DFT results

DFT-HSE06 run on CsRbAgInBr6 (No. 216) (remark: doubtful: it includes the strain energy of another functional's geometry) finished: Cs2AgInBr6–Rb2AgInBr6 mixing energy (Fm-3m endmembers as reference) = 0.456 meV per atom